Simulation summary

We ran LDA on bismuth indium gallium oxide (BiInGa2O6) (#164) and found that its bulk modulus is 181 GPa.

When 4H-SZn (#186) (-4.5% equibiaxial strain in (0001), other strain components zero) is calculated with PBE, the mean distance to the nearest neighbour is 2.286 Å, the shortest distance from Zn to its first shell of neighbours is 2.286 Å and the longest distance from Zn to its first shell of neighbours is 2.301 Å.

We ran MACE-MPA-0 (machine-learned potential) on intermetallic NbMoPt2 (#25) and found that its volume is 15.8 Å³ per atom.

When GeSi3O8 (C2) (-2.25% biaxial strain in the (001) plane) is calculated with PBE, the electron effective mass is 0.61 electron masses.

We ran PBEsol on Ti3HfO8 (Pm) and found that its volume is 17.4 Å³ per atom.

We ran PBE on titanium oxide (TiO2) (#154) (+2.4% equibiaxial strain in (0001), other strain components zero) and found that its mean distance to the nearest neighbour is 1.840 Å, its shortest distance from Ti to its first shell of neighbours is 1.840 Å and its longest distance from Ti to its first shell of neighbours is 1.840 Å.

We ran r²SCAN on AsH8Na2O10P (#6) (P = 6 GPa) and found that its lattice constant a is 4.965 Å, its lattice constant b is 6.839 Å, its lattice constant c is 5.630 Å, its density is 2.780 g/cm³, its mean distance to the nearest neighbour is 1.262 Å and its shortest distance from O to its first shell of neighbours is 0.979 Å.

We ran LDA on ZrVS4 (P-6m2) (+1% biaxial strain in the (0001) plane) and found that its magnetic moment is 0.08 μB per atom.

We ran PET-OMat-S (machine-learned potential) on cobalt vanadium silicide (CoVSi4) (#166) and found that its lowest optical phonon at the zone centre (negative if imaginary) is 108.2 cm⁻¹.

When cadmium zinc sulfide (Cd2ZnS3) (#119) (under biaxial strain of -1.5% in the (001) plane) is calculated with PBE, the energy relative to the unstrained cell is 2.201 meV/atom and the mean in-plane stress, positive in tension is -0.917 GPa.

When intermetallic Ta5W3 (#229) is calculated with r2SCAN+rVV10, the density of states within about 0.2 eV of the Fermi level is 0.901 states/eV per atom.

We ran PBE on Na2WSe4 (Fd-3m) and found that its volume is 28.9 Å³ per atom.